{"formula": "Hf diffusion in bulk hcp Ru", "xc": "DFT (PBEsol)", "remark": "the same calculation in r2SCAN missed its lab check", "E_m of the substitutional Hf–Ru vacancy pair [eV]": 2.42}